According to DFT (r2SCAN), orthorhombic Cu₂FeHf (Pmmn, no. 59) has a ρ of 10.81 g/cc, a decomposition energy (negative if stable) of 180 meV per atom, a cohesive energy per atom of 4.72 eV atom⁻¹ and a total DOS at the Fermi energy of 0.52 per eV per atom. At the r²SCAN+U level, triclinic Ge₃MoO₆ (P-1, no. 2) shows a ρ of 5.33 g/cc and a decomposition energy (negative if stable) of 76 meV per atom. According to hybrid DFT (HSE06), triclinic Be₂B₆O₁₁ (P1, no. 1) has a calculated E_gap of 8.75 eV. According to DFT (r2SCAN), Cs7(CN)Cl6 (P1) has a cell volume per atom of 33.6 Å³ per atom. At the G0W0 from r²SCAN (with r²SCAN's spin-orbit coupling added) level, orthorhombic MoBi₂O₆ (Cmce, no. 64) shows a smallest direct bandgap in single-shot GW (G₀W₀) with spin–orbit effects of 1.07 eV and a calculated E_g,dir − E_g (G0W0+SOC) of 0.00 eV. According to DFT (PBEsol), orthorhombic NiFeSi (Pnma, no. 62) (remark: the magnetic order is undecided) has a magnetic moment per atom of 0.00 Bohr magnetons per atom. At the AFQMC on cohesion (with the RPA's size correction) level, monoclinic Mo₂MgO₇ (C2, no. 5) shows an AFQMC cohesive energy of 5.56 eV atom⁻¹ and a fraction of the cohesive energy due to electron correlation of 54 %. At the DFT (r2SCAN) level, rhombohedral W₇Si₃ (R-3m, no. 166) shows an E_form of 0.20 eV atom⁻¹. At the DFT (r2SCAN) level, tetragonal SnZn₂Zr₂ (P4/m, no. 83) shows a cell volume per atom of 19.3 Å³ per atom. At the r²SCAN+rVV10 level, trigonal Sn₂PO₄ (P-3, no. 147) (remark: the crystal is unstable) shows an energy required to liberate one O₂ molecule of 6.04 eV per molecule. At the DFT (r2SCAN) level, the (0001) surface of Sr3N2 (R-3c) shows a surface formation energy of 0.54 J/m2. At the DFT (PBEsol) level, tetragonal Sn₂MoTi₅ (P-4m2, no. 115) shows a shear modulus of elasticity of 21 GPa and a Young's modulus E of 60 GPa.